DFT results

1. Zn$_3$Pt$_2$RhZrY$_2$ in Amm2, orthorhombic: DFT (r2SCAN) mean atomic volume 18.7 Å^3/atom